Calculated properties

Measurements on CuSe2 (phase not stated) find a formation enthalpy of -10.3 kcal/mol, or -0.149 eV/atom (298 K). At the r2SCAN+rVV10 level, hexagonal copper diselenide [P63/mmc] shows a ΔHf of -0.1 eV/atom. At the PBEsol+DMFT level, a Rh_Co center in cubic Co2La [Fd-3m] (dopant: Rh, 25%) shows a max. long-lived d moment (PM state) of 0.450 Bohr magnetons and a maximum short-time (τ = 0) d-shell moment of 1.526 Bohr magnetons. At the LDA level, TaVCu [Cmmm] shows a calculated band-gap energy of 0.0 eV. At the WC level, the (11-20) surface of rhombohedral Ti2Zr2CN3 [R3m] (d_slab = 7.8 Å) shows a work function of 2.7 eV.